Simulation summary

Crystal	Space group	Functional	Remark	Result
K<sub>3</sub>Mo<sub>4</sub>O<sub>13</sub>F·3H<sub>2</sub>O	P-1	HSE06	-	calculated least direct gap 4.75 eV; calculated band gap with spin-orbit coupling 4.75 eV
K<sub>3</sub>Pt<sub>2</sub>O<sub>4</sub>	Cmcm	HSE06	-	calculated least direct gap 0.79 eV
NdTiO3	Pnma	HSE06	4f levels left out	calculated least direct gap 1.91 eV
Ba<sub>2</sub>Ge<sub>5</sub>N<sub>8</sub>	Pmn2<sub>1</sub>	HSE06	-	calculated least direct gap 3.39 eV; calculated band gap with spin-orbit coupling 3.39 eV